DFT results

Ir2AgRh3Ni2Al8 (Amm2) | r2SCAN+rVV10 | theoretical band gap 0.00 eV
Sc5GaTe4 (I4/m) | PET-OMat-S (machine-learned potential) | bulk modulus 59 GPa